Computed values

| Crystal | Space group | System | Functional | Static frequency of the lowest Γ-point optical phonon at 300 K from SCPH with a machine-learned potential [cm^-1] |
|---|---|---|---|---|
| BeNi7Sn8(BO3)16 | R-3 | temperature: 300 | PET-OMat, anharmonic (SCPH), static frequency at 300 K, on a structure that the potential relaxed and DFT didn't | -121 |